At the GGA-PBEsol level, the band of the bend of OH bonded to Si (mixed with the motion of the slab's own bonds; Si-O stretch of OH bonded to Si; the lower in wavenumber of 2 such; one mode per cell) at the reacting site after the step Mg-O-H* + HfCl4 → Mg-O-HfCl3* + HCl (earlier: MgCp2 binds at O-H and loses Cp as CpH, then H2O replaces the grafted group's Cp with OH, releasing CpH) on hydroxylated α-cristobalite SiO2(101) (single silanols, 4.9 OH/nm²) (cell area 1.6 nm²) (remark: not checked against measurements; the product may have lower forms; less sure, as it couples to atoms that were held) shows an infrared intensity (per cell, field normal to the surface) of 0.4 km/mol.